Calculated properties

1. Zn2Ti3O8 (space group P4332): r2SCAN Ti–O nearest-neighbor distance 1.86 angstrom, Zn–O nearest-neighbor distance 1.95 angstrom
2. In4Cu3AgTe8 (space group P1): r2SCAN+rVV10 Cu–Te nearest-neighbor distance 2.56 angstrom, Ag–Te nearest-neighbor distance 2.75 angstrom, In–Te nearest-neighbor distance 2.80 angstrom
3. WZnO4 (space group C2/c): r2SCAN+rVV10 W–O nearest-neighbor distance 1.77 angstrom, Zn–O nearest-neighbor distance 1.94 angstrom
4. AlAuTe2 (space group Pccm): r2SCAN+rVV10 Au–Te nearest-neighbor distance 2.59 angstrom, Al–Te nearest-neighbor distance 2.65 angstrom
5. Cr2NiS4 (space group C2/m): r2SCAN Cr–S nearest-neighbor distance 2.35 angstrom, Ni–S nearest-neighbor distance 2.37 angstrom
6. Nb2HfC3 (space group P-3m1): r2SCAN Nb–C nearest-neighbor distance 2.24 angstrom, Hf–C nearest-neighbor distance 2.29 angstrom
7. Zr5N2 (space group C2/c): r2SCAN Zr–N nearest-neighbor distance 2.25 angstrom
8. Sr3Ga2 (space group I4/mmm): r2SCAN+rVV10 Sr–Ga nearest-neighbor distance 3.30 angstrom